| Formula | Symmetry | Case | Theory | Result |
|---|---|---|---|---|
| NiCuAl3 | P3m1, No. 156 | - | PBEsol | formation energy -0.43 eV per atom |
| Cs2KNiF6 | Fm-3m, No. 225 | (110) face, slab thickness = 6.3 Å | r2SCAN | calculated band gap 1.03 eV |
| HgZn2S2Te | P3m1, No. 156 | neutral mercury vacancy, 24 atoms per supercell, pure elements as reference | PET-OMat-S (machine-learned potential) | formation energy 1.69 eV |
| ZnPVO5 | C2/c, No. 15 | neutral phosphorus vacancy, 32-atom supercell | r2SCAN+D3(BJ) | net spin moment of the cell 3 μB; largest spin moment on one atom 0.787 μB |
| Ca3Ni7Zn2 | C2/m | In substituting for Zn, 1 in 6 | PBEsol | density of states within about 0.4 eV of the Fermi level 0.776 states/eV per atom |
| Nb6WRh | I4/mmm, No. 139 | - | r2SCAN | lattice constant a 4.583 Å; lattice constant c 13.07 Å |
| Mo4C3 | R3m | (11-20) surface, 6.0 Å film | r2SCAN | work function 4.24 eV |
| Mg2LaPd2 | I4/mmm | (100) surface, 8.2 Å film | HSE06 | density of states within about 0.2 eV of the Fermi level 0.374 states/eV per atom |